Calculated properties

Fm-3m Pd(100) on I-42d ZnSnP2(110), fit 4 was studied in r2SCAN+rVV10, where its shortest interatomic distance across the interface equals 2.24 Å and its interface dipole Δ equals 0.335 eV.
Within r2SCAN+rVV10, a film of Sm<sub>2</sub>O<sub>2</sub>S(0001) on AlP(110), lattice match 4 is found to have an interface separation energy of 0.900 J/m², a shortest interatomic distance across the interface of 1.77 Å and an interface dipole Δ of -1.66 eV.
Within r2SCAN+rVV10, a film of ZrC(100) on CaCN<sub>2</sub>(01-12) (remark: this method failed a lab check: work of separation) is found to have an interface separation energy of 0.685 J/m².
Within r2SCAN+rVV10, a film of SiC(110) (F-43m) on B<sub>6</sub>P(10-11) is found to have a shortest interatomic distance across the interface of 1.67 Å and an interface dipole Δ of -0.810 eV.
LuN(100) with a Cu(110) overlayer, lattice match 2 was studied in r2SCAN+rVV10 with HSE06 band edges (remark: this method failed a lab check: a barrier's change between two metals on one substrate), where its electron injection barrier equals -0.0474 eV and its hole injection barrier equals 1.11 eV.
Within r2SCAN+rVV10, a film of Ta(110) on AgInS<sub>2</sub>(101) is found to have a shortest interatomic distance across the interface of 2.40 Å and an interface dipole Δ of 0.0861 eV.
Within r2SCAN+rVV10, a film of WN(10-10) on AgIn<sub>5</sub>Se<sub>8</sub>(001) (remark: this method failed a lab check: work of separation) is found to have an interface separation energy of 0.465 J/m².
a vertical MoSeTe/PtSe<sub>2</sub> heterostructure of monolayers was studied in HSE06 with r2SCAN's spin-orbit shift, where its calculated band gap of PtSe<sub>2</sub> equals 1.74 eV and its calculated band gap of MoSeTe equals 1.59 eV.
the Dy<sub>2</sub>O<sub>2</sub>Te(103)/AlInAs<sub>2</sub>(112) [zincblende (110)] interface was studied in r2SCAN+rVV10 with HSE06 band edges (remark: 4f levels left out), where its valence band offset (Dy<sub>2</sub>O<sub>2</sub>Te relative to AlInAs<sub>2</sub>) equals -0.299 eV and its conduction band offset (Dy<sub>2</sub>O<sub>2</sub>Te relative to AlInAs<sub>2</sub>) equals -0.0296 eV.
Within r2SCAN+rVV10 with HSE06 band edges, the InSe(0001) (P-6m2)/Ge<sub>2</sub>As<sub>2</sub>Te<sub>5</sub>(0001) interface is found to have a valence band offset (InSe relative to Ge<sub>2</sub>As<sub>2</sub>Te<sub>5</sub>) of -0.807 eV and a conduction band offset (InSe relative to Ge<sub>2</sub>As<sub>2</sub>Te<sub>5</sub>) of -0.158 eV.
Within r2SCAN+rVV10 with HSE06 band edges, P63/mmc Mg(0001) on P21/c Ba3P14(011) (remark: this method failed a lab check: a barrier's change between two metals on one substrate) is found to have an electron injection barrier of 0.609 eV and a hole injection barrier of 1.83 eV.
Within DFT-r2SCAN, IrY/a-HfSiO<sub>4</sub> (remark: a learned potential made the glass; this method failed a lab check: effective work function on HfO₂) is found to have a Φ<sub>m</sub>,eff of 3.72 eV.
a film of TiN(001) on Y<sub>2</sub>O<sub>3</sub>(110) (bixbyite type) was studied in r2SCAN+rVV10 with HSE06 band edges, where its electron injection barrier equals 1.64 eV.
a film of Sr<sub>2</sub>TiO<sub>4</sub>(001) on GeSb<sub>2</sub>Te<sub>4</sub>(0001) was studied in r2SCAN+rVV10, where its interface separation energy equals 0.337 J/m², its shortest interatomic distance across the interface equals 3.44 Å and its interface dipole Δ equals -0.527 eV.
Within DFT-r2SCAN, the titanium nitride Ti<sub>4</sub>N (space group P2/m, No. 10) is found to have an average volume per atom of 14.5 Å^3/atom.
Pm-3m TiRu(100) on Pa-3 RuSe2(100) was studied in r2SCAN+rVV10, where its shortest interatomic distance across the interface equals 2.47 Å and its interface dipole Δ equals -0.337 eV.
a film of Ti<sub>2</sub>Se(100) on hexagonal CdS(11-20) was studied in r2SCAN+rVV10, where its shortest interatomic distance across the interface equals 2.35 Å and its interface dipole Δ equals -0.446 eV.
Within r2SCAN+rVV10, R-3m Y2C(10-14) on C2/c LuNbO4(010) is found to have a shortest interatomic distance across the interface of 2.18 Å and an interface dipole Δ of -1.16 eV.
a film of WB(001) on cubic La<sub>2</sub>O<sub>3</sub>(110) was studied in r2SCAN+rVV10, where its shortest interatomic distance across the interface equals 1.90 Å and its interface dipole Δ equals 2.51 eV.
Within r2SCAN+rVV10, a film of Fe(111) on InSe(0001) (P6<sub>3</sub>/mmc) (remark: this method failed a lab check: work of separation) is found to have an interface separation energy of 1.15 J/m².
Within DFT-r2SCAN, Mn<sub>2</sub>FeAl<sub>3</sub> intermetallic (space group P4/mmm, No. 123) is found to have a density ρ of 5.15 g/cm³, a decomposition energy ΔE<sub>d</sub> (compound minus competing phases) of 17 meV atom⁻¹, an atomization energy per atom of 3.93 eV atom⁻¹ and a DOS at E<sub>F</sub> of 0.48 per eV per atom.
Within r2SCAN+rVV10 with HSE06 band edges, I-42d CuBS2(110) on I-42d CuInSe2(110) is found to have a valence band offset (CuBS<sub>2</sub> relative to CuInSe<sub>2</sub>) of -0.876 eV and a conduction band offset (CuBS<sub>2</sub> relative to CuInSe<sub>2</sub>) of 1.12 eV.
the BAs(110)/YN(100) interface was studied in r2SCAN+rVV10 with HSE06 band edges, where its valence band offset (BAs relative to YN) equals -0.488 eV and its conduction band offset (BAs relative to YN) equals 0.202 eV.
Within r2SCAN+rVV10 with HSE06 band edges, AlAsO<sub>4</sub>(0001) with an Ir(111) overlayer (remark: this method failed a lab check: a barrier's change between two metals on one substrate) is found to have an electron injection barrier of 1.46 eV and a hole injection barrier of 4.77 eV.
a film of Sn(100) on Mo<sub>2</sub>N(001) (anti-anatase type) was studied in r2SCAN+rVV10, where its work of interfacial separation per unit area equals 2.04 J/m², its work of adhesion (limited to the metal's work of cohesion) equals 1.19 J/m², its contact angle equals 0 degrees and its metal–substrate distance equals 2.46 Å.
Within r2SCAN+rVV10, a film of Ta<sub>2</sub>N(10-10) on BeS(110) is found to have a shortest interatomic distance across the interface of 1.67 Å and an interface dipole Δ of -0.341 eV.
Within r2SCAN+rVV10, P21/m HfSe3(001) on P4/nmm LaOBr(001) is found to have an interface separation energy of 0.210 J/m², a shortest interatomic distance across the interface of 3.49 Å and an interface dipole Δ of -0.0422 eV.
Within r2SCAN+rVV10, a vertical InSe/HfSe<sub>3</sub> heterostructure of monolayers is found to have an interlayer binding energy of 14.1 meV/Å², a d<sub>int</sub> of 3.51 Å and an interface dipole Δ of 0.0273 eV.
Within r2SCAN+rVV10, a film of BaS<sub>3</sub>(100) on MgO(100), lattice match 2 is found to have an interface separation energy of 0.342 J/m², a shortest interatomic distance across the interface of 2.65 Å and an interface dipole Δ of 0.369 eV.
AlSiCN (space group P3m1, No. 156) was studied in DFT-r2SCAN, where its bulk elastic modulus equals 192 GPa.
a film of Cs(100) on Pt(100) was studied in r2SCAN+rVV10, where its interface separation energy equals 1.78 J/m², its shortest interatomic distance across the interface equals 3.05 Å and its V<sub>CPD</sub> equals -3.79 eV.
The (201) surface of Y3HfN4 (space group Cmmm) was studied in DFT-r2SCAN, where its work function equals 1.74 eV.